{"compound": "single He atom inserted into amorphous Ti₃₅Si₂₂N₄₃", "system": "in one cell, at the highest saddle of the easiest endless path, with nearby atoms Si 1.95, N 1.97, N 1.99, Si 2.09, N 2.25, Ti 2.34, Ti 2.93 Å away", "method": "r2SCAN", "remark": "a learned potential made the glass; no mode is imaginary here, as the unstable one also moves the host", "ν_min of the three He modes (host fixed) [cm⁻¹]": 87, "ν_2 of He (fixed host, ν_1 ≤ ν_2 ≤ ν_3) [cm⁻¹]": 574, "vibration frequency of the stiffest of the three helium modes in a static host [cm⁻¹]": 1041}
{"compound": "CuAu-I ordered InGaAs₂", "system": "zinc-silicon pair (Zn_Ga–Si_In), ordered alloy, ground-state structure in each charge state", "method": "HSE06", "remark": "not checked against measurements", "minimum principal component of the elastic dipole tensor for q = 0 (positive = expansive) [eV]": -7.4, "middle principal value of the elastic dipole tensor P_ij at q = 0 (positive = expands the crystal) [eV]": -5.9, "largest eigenvalue of the defect force-dipole tensor at charge 0 (positive when the defect expands the lattice) [eV]": -5.5}
{"compound": "an extra Cl atom in amorphous W2C", "system": "in one cell, at the most stable site, with nearby atoms W 2.38, W 2.44, W 2.47, W 2.82, W 3.04, W 3.04 Å away, without zero-point energy", "method": "RPBE on rescaled r2SCAN geometries", "remark": "not checked against measurements; a most stable site has a host atom moved to another place, and a lower one may have been missed; a learned potential made the glass", "solution energy per atom at the most stable site relative to Cl₂ gas [eV]": 2.11}
{"compound": "a-In-Ga-O (cation ratio In:Ga = 1:2)", "system": "O atom (bonded to 1 In and 2 Ga; 3.64 Å from the defect) at interstitial H (charge -1; as a hydroxyl; nearest metals Ga at 2.5 Å, Ga at 2.5 Å, Ga at 2.5 Å, Ga at 2.6 Å and In at 2.8 Å)", "method": "r2SCAN", "remark": "not checked against measurements; a learned potential made the glass; metals trap two of the electrons, and in HSE06 such forms are almost never as stable as charge +1; includes a lasting rearrangement of the glass; without the cell's charged background, about 0.2 eV higher per unit of positive charge; with the core hole its sign may differ", "initial-state O 1s binding energy relative to the average for oxygen in the defect-free film [eV]": -0.47, "defect-induced initial-state shift in the O 1s binding energy of the same atom [eV]": -0.24}
{"compound": "a-Ga-Zn-O (cation ratio Ga:Zn = 2:1)", "system": "Ga atom (bonded to 4 O; 3.78 Å from the defect) at an O vacancy (charge +2; the missing O was bonded to 2 Ga and 1 Zn; nearest metals Ga at 2.1 Å, Zn at 2.1 Å, Ga at 2.5 Å, Zn at 2.8 Å and Ga at 3.1 Å)", "method": "r2SCAN", "remark": "such values missed their lab check; a learned potential made the glass; includes a lasting rearrangement of the glass", "⁷¹Ga quadrupolar coupling constant C_Q [MHz]": 10.0, "quadrupole asymmetry parameter η": 0.51}
{"compound": "the reaction AlH2(N(CH3)2)* → AlH(N(CH3)2)* + H* on Al/Cu-terminated θ-CuAl2(101)", "method": "r2SCAN+rVV10//rev-vdW-DF2", "remark": "the same calculation in rev-vdW-DF2 missed its lab check", "activation barrier relative to the adsorbed reactant [eV]": 0.28, "TS energy vs. gas-phase reactant [eV]": -2.10}
{"compound": "interstitial H near the interface of amorphous SiO2 on monolayer MoS2", "system": "5.1 Å into the amorphous SiO2 from interface 2, bonded to 1 O at charge +1, bonded to 1 Si at charge -1", "method": "HSE06+D3(BJ)", "remark": "one site in one model; its depth differs with its charge; this method missed its lab check; includes rebonding", "ΔQ between the relaxed geometries of charge states +1 and -1 [amu^½ Å]": 12.9}
{"compound": "the gas-phase dissociation Nb(iPr)Cl4⁺ → Nb(iPr)Cl3⁺ + Cl", "method": "ωB97M-V//ωB97X-D3(BJ)", "remark": "not checked against measurements", "D(0 K) [eV]": 1.81}
{"compound": "MnCl2(10-14)", "system": "reaction Mn* + 2 Cl* + 2 NMe3(g) → Mn vacancy + MnCl2(NMe3)2(g) at a top Mn atom (originally bonded to 5 Cl), 1.58 nm² cell", "method": "ωB97M-V//r2SCAN+rVV10", "remark": "not checked against measurements", "overall reaction energy per atom removed [eV]": 0.67}
{"compound": "Co_2 on clean α-MoO₃(010)", "system": "adsorbed without reacting with the surface", "method": "HSE06+D3(BJ)//r2SCAN+rVV10", "remark": "the same calculation in r2SCAN+rVV10 missed its lab check; may include a change of the surface itself; an atom lies within the surface; the flat form isn't level", "energy of the non-flat (heaped or upright) geometry referenced to the flat-lying geometry [eV]": -0.12}
{"compound": "non-crystalline Ga₂O₃", "system": "Ga atom (bonded to 5 O; 3.78 Å from the defect) at an O vacancy (charge +2; the missing O was bonded to 3 Ga; nearest metals Ga at 1.7 Å, Ga at 2.1 Å, Ga at 2.8 Å, Ga at 3.1 Å and Ga at 3.6 Å)", "method": "r2SCAN", "remark": "such values missed their lab check; a learned potential made the glass; includes a lasting rearrangement of the glass", "⁷¹Ga quadrupolar coupling constant C_Q [MHz]": -19.1, "quadrupole asymmetry parameter η": 0.76}
{"compound": "clean cobalt (0001) surface", "system": "ordered monolayer of the phosphonic acid C11H26NO3P (R-PO(OH)2 → RPO3H* + ½ H2, R = 11-aminoundecyl), grafting density 3.81 molecules/nm², 1 per simulation cell", "method": "optB88-vdW on rev-vdW-DF2 geometries", "remark": "not checked against measurements; noisy by about 0.05 eV", "bare-substrate work function [eV]": 5.23}